Simulation summary

Calculations on monoclinic K6F4BrCl [#12] with DFT (PBEsol) yield a me* of 0.49 m_e.
Calculations on tetragonal MgCd2Zn2Se5 [#119] with optB88-vdW yield a me* of 0.09 m_e.
Calculations on orthorhombic Ba4AsCl5 [#71] with DFT (PBEsol) (remark: doubtful) yield a me* of 0.49 m_e.
With r²SCAN+D3(BJ), we obtain for ZnAs2Te [R3m] (remark: doubtful) a me* of 0.22 m_e.
Calculations on tetragonal Cs2AlCl5 [#107] with hybrid DFT (HSE06) yield a me* of 0.56 m_e.
With DFT (LDA), we obtain for rhombohedral CuSCO3F3 [#148] a me* of 1.03 m_e.
Calculations on tetragonal Ca2ScTaO6 [#87] with DFT (PBEsol) (remark: doubtful) yield a me* of 0.90 m_e.
With DFT (r2SCAN), we obtain for monoclinic BaCaLaNbO6 [#8] (remark: doubtful) a me* of 1.84 m_e.
Calculations on Zn4HgS5 [R3m] with DFT (PBEsol) yield a me* of 0.13 m_e.
With DFT (PBEsol), we obtain for cubic TiRuAl2 [#216] a me* of 0.42 m_e.
With DFT (r2SCAN), we obtain for monoclinic Cu2HgGeS3Te [#8] (remark: doubtful: the gap is so narrow that the bands may be inverted) a me* of 0.07 m_e.
Calculations on trigonal LaY2LuO6 [#156] with hybrid DFT (HSE06) (remark: doubtful) yield a me* of 1.37 m_e.
Calculations on monoclinic Li2CdGeSe2Te2 [#5] with vdW-DF3-opt2 yield a me* of 0.15 m_e.
Calculations on Cu2Al2SeSTe2 [C2] with hybrid DFT (HSE06) yield a me* of 0.22 m_e.
With DFT (LDA), we obtain for rhombohedral K2CaPbBr6 [#146] a me* of 0.72 m_e.
With TM, we obtain for BaMg3O4 [Cmmm] a me* of 0.29 m_e.
Calculations on SrSnS2 [Cm] with mBJ yield a me* of 0.24 m_e.
With DFT (LDA), we obtain for orthorhombic Al2GeO5 [#63] a me* of 0.44 m_e.
Calculations on tetragonal Li2Cu2TiS4 [#121] with v2-sregTM yield a me* of 1.87 m_e.
Calculations on Cs2Mg2SnTe4 [C2/m] with r²SCAN+SOC (remark: doubtful) yield a me* of 0.45 m_e.
With r²SCAN+D3(BJ), we obtain for tetragonal Rb2LiTcO4 [#82] a me* of 2.00 m_e.
With DFT (PBEsol), we obtain for Sr2SiF8 [C2/m] a me* of 0.56 m_e.
Calculations on orthorhombic lead thiosilicate [#40] with DFT (LDA) yield a me* of 0.84 m_e.
With DFT (r2SCAN), we obtain for rhombohedral RbLi2SbBr6 [#148] a me* of 0.90 m_e.